Computed values

Calculations on the gas-phase reaction CH3CH2OH + SiH(OSiH3)3 → H2 + Si(OSiH3)3(OCH2CH3) (second reactant: a molecular model of a hydride; surface modeled: silica) with transition-state theory with Eckart tunneling on PW6B95-D3(BJ)//ωB97X-D3(BJ) (remark: not checked against measurements) yield a log10(k∞/cm³ molecule⁻¹ s⁻¹) at 100 °C of -30.9, a log10(k∞/cm³ molecule⁻¹ s⁻¹) at 200 °C of -27.7, a log10(k∞/cm³ molecule⁻¹ s⁻¹) at 300 °C of -25.5 and a log10(k∞/cm³ molecule⁻¹ s⁻¹) at 400 °C of -24.0.
With r2SCAN with HSE06 band edges, we obtain for a substitutional Ir impurity at the Si site (Ir_Si) in Si₂ON₂ [Cmc2₁] (remark: spin-orbit coupling matters here, and is left out; less sure for a partly filled d or f shell; an unsure finite-size correction; the host's gap may be too narrow) a trap level Et − Ev (2-/3-) of 4.92 eV, a trap depth Ec − Et (2-/3-) of 1.70 eV, a trap level Et − Ev (3-/4-) of 6.05 eV and a trap depth Ec − Et (3-/4-) of 0.57 eV.
With PBEsol ΔSCF on r2SCAN+rVV10 geometries, we obtain for a Mg atom (in C5H5Mg; bonded to 5 C, and to 2 Ni of the surface) of reacted MgCp2 (split into C5H5Mg (on Ni) and C5H5 (on Ni and Si)) on bare Pnma-NiSi(010) (shortest cell edge along b) (coverage 0.89 per nm²) (remark: not checked against measurements; the thin slab distorts; the surface is metastable, as it has a lower form; other products may be lower) a core-level Mg 2p3/2 binding-energy shift (relative to Mg bonded to 10 C in gaseous MgCp2, after adding the adsorbate-free surface's work function) of -1.78 eV.
With r2SCAN on r2SCAN+rVV10 geometries, we obtain for a surface Ti atom (bonded to H and 8 Si, and to C and Pt of the adsorbate; level with the adsorbate-free surface's top heavy atom) beside reacted Pt(MeCp)Me3 (split into C3H9Pt (on Si and Ti) and C6H7 (on Ti)) on pristine C54 TiSi₂(001) (coverage 0.64 per nm²) (remark: the thin slab distorts; the surface is metastable, as it has a lower form; other products may be lower) an atoms-in-molecules (AIM) charge on Ti in the ground state of 1.32 e and an atoms-in-molecules (AIM) charge on Ti with the core vacancy present and its charge counted of 0.91 e.